Calculated properties

We ran optB88-vdW on copper tin telluride (Cu2SnTe3) [Imm2] (under biaxial strain of +0.5% in the (010) plane) and found that its atomic volume is 30.7 Å³/atom.

We ran DFT-r2SCAN on Mg4RhPd2Ag [R-3m] and found that its atomic volume is 15.9 Å³/atom.

When intermetallic La2Pt3ZnSn4 [P-4m2] (under biaxial strain of -1.5% in the (001) plane) is calculated with DFT-PBEsol, the atomic volume is 22.1 Å³/atom.

We ran PET-MAD-S 1.6 (machine-learned potential) on TaGeNi12Ga2 [I4/mmm] (under biaxial strain of -1.5% in the (001) plane) and found that its atomic volume is 11.1 Å³/atom.

We ran DFT-PBEsol on Sn2SiGe5C2 [Cm] (-1% biaxial strain in the (001) plane) and found that its atomic volume is 19.2 Å³/atom.

When AuAgGa2 [Cmcm] is calculated with PET-OMat-S (machine-learned potential), the atomic volume is 18.3 Å³/atom.

We ran PET-OMAD-S (machine-learned potential) on GeSi4C2 [R3m] (under biaxial strain of +1% in the (0001) plane) and found that its atomic volume is 14.5 Å³/atom.

We ran DFT-PBEsol on Ti3MoSi4 [Pmmm] (+3% biaxial strain in the (001) plane) and found that its atomic volume is 14.6 Å³/atom.

We ran HSE06+D3 on C24H15F6O8AsS8 [P-1] and found that its atomic volume is 11.8 Å³/atom.

We ran DFT-PBEsol on ordered Hf0.5Ti0.5SiC2 [P3m1] and found that its atomic volume is 12.3 Å³/atom.

When intermetallic Cu2PtAl3 [P4/mmm] is calculated with SevenNet-l3i5 (machine-learned potential), the atomic volume is 13.7 Å³/atom.

When tin mercury sulfide (Sn4HgS5) [R-3m] is calculated with MACE-MPA-0 (machine-learned potential), the atomic volume is 24.2 Å³/atom.